Compound  Symmetry  Case  Functional  Remark  Result
NiSi2(111) surface  Fm-3m  15.6 Å slab  DFT (PBEsol)  -  density of electronic states g(E) within roughly 0.2 eV on either side of the Fermi level 0.321 states/eV per atom
Cu3Sn  P6_3/mmc  -  PBE+D3(BJ)  -  density of electronic states g(E) within roughly 0.2 eV on either side of the Fermi level 0.254 states/eV per atom
rutile MoO2  -  -  DFT (PBEsol)  -  density of electronic states g(E) within roughly 0.2 eV on either side of the Fermi level 0.530 states/eV per atom; spin polarization near the Fermi level 31.57 %; largest local spin magnetic moment μ_spin 1.659 Bohr magnetons
CoFe2Ni(110) surface  P4/mmm  8.1 Å slab  DFT-LDA  -  density of electronic states g(E) within roughly 0.2 eV on either side of the Fermi level 0.983 states/eV per atom; spin polarization near the Fermi level -53.79 %; largest local spin magnetic moment μ_spin 2.740 Bohr magnetons
L12 LaTl3(111) surface  -  11.1 Å slab  DFT (PBEsol)  -  density of electronic states g(E) within roughly 0.2 eV on either side of the Fermi level 0.712 states/eV per atom
TaAl3  -  (100) film, about 8 Å thick, with In for the outermost Al  DFT (PBE)  -  density of electronic states g(E) within roughly 0.2 eV on either side of the Fermi level 0.644 states/eV per atom
CoTe2  P-3m1  -  r2SCAN meta-GGA  -  density of electronic states g(E) within roughly 0.2 eV on either side of the Fermi level 0.459 states/eV per atom; avg. Fermi velocity v_F 6.130 10⁵ m/s
Au  -  (111) surface slab, t ≈ 12 Å, outermost Au atoms replaced with Cu  DFT (PBEsol)  -  density of electronic states g(E) within roughly 0.2 eV on either side of the Fermi level 0.328 states/eV per atom
In2Mg(010) surface  C2/m  8.7 Å slab  DFT (PBEsol)  -  density of electronic states g(E) within roughly 0.2 eV on either side of the Fermi level 0.517 states/eV per atom
ThCr2Si2-type As2BaRh2  I4/mmm  -  r2SCAN meta-GGA  -  density of electronic states g(E) within roughly 0.2 eV on either side of the Fermi level 0.597 states/eV per atom
IrPt3(110) surface  P4/mmm  5.9 Å slab  DFT (PBE)  -  density of electronic states g(E) within roughly 0.2 eV on either side of the Fermi level 1.622 states/eV per atom
RuNi  P4/mmm  (110) surface, 5.4 Å film  r2SCAN meta-GGA  -  density of electronic states g(E) within roughly 0.2 eV on either side of the Fermi level 1.506 states/eV per atom
AuMg3  -  (0001) surface slab, t ≈ 8 Å, outermost Mg atoms replaced with Sc  DFT-LDA  -  density of electronic states g(E) within roughly 0.2 eV on either side of the Fermi level 0.687 states/eV per atom
InTe  Fm-3m  -  r²SCAN+SOC  -  density of electronic states g(E) within roughly 0.2 eV on either side of the Fermi level 0.473 states/eV per atom; avg. Fermi velocity v_F 9.505 10⁵ m/s
β-HNi(001) surface  -  11.2 Å slab  DFT (PBEsol)  doubtful  density of electronic states g(E) within roughly 0.2 eV on either side of the Fermi level 0.459 states/eV per atom
B2FeNi(010) surface  Pmn2_1  10.1 Å slab  DFT-LDA  doubtful  density of electronic states g(E) within roughly 0.2 eV on either side of the Fermi level 0.638 states/eV per atom
SSeTi2  Imm2  -  r2SCAN meta-GGA  doubtful  density of electronic states g(E) within roughly 0.2 eV on either side of the Fermi level 0.175 states/eV per atom
Lu2Pd2In  P4/mbm  -  optB88-vdW  doubtful: the k-mesh, or the interpolation on it, may be too coarse  density of electronic states g(E) within roughly 0.2 eV on either side of the Fermi level 0.568 states/eV per atom
MgSiTe3  R3m  sheet, 3 layers  r2SCAN meta-GGA  -  density of electronic states g(E) within roughly 0.2 eV on either side of the Fermi level 0.424 states/eV per atom
cubic NSc  -  -  DFT (PBEsol)  -  density of electronic states g(E) within roughly 0.2 eV on either side of the Fermi level 0.031 states/eV per atom
FeMnTe2  P-4m2  two-dimensional structure, 2L  rev-vdW-DF2  -  density of electronic states g(E) within roughly 0.2 eV on either side of the Fermi level 0.555 states/eV per atom; spin polarization near the Fermi level 37.98 %; largest local spin magnetic moment μ_spin 2.181 Bohr magnetons
Rh  -  (111) surface slab, t ≈ 11 Å, outermost Rh atoms replaced with Ir  DFT (PBEsol)  -  density of electronic states g(E) within roughly 0.2 eV on either side of the Fermi level 1.323 states/eV per atom
InN2Sc  -  (110) surface slab, approximately 9 Å thick, {100} in cubic notation, with gallium replacing the outermost scandium  DFT (PBEsol)  doubtful  density of electronic states g(E) within roughly 0.2 eV on either side of the Fermi level 0.072 states/eV per atom
CuSe2  Pnnm  (100) surface, 12.4 Å film  optB88-vdW  -  density of electronic states g(E) within roughly 0.2 eV on either side of the Fermi level 0.480 states/eV per atom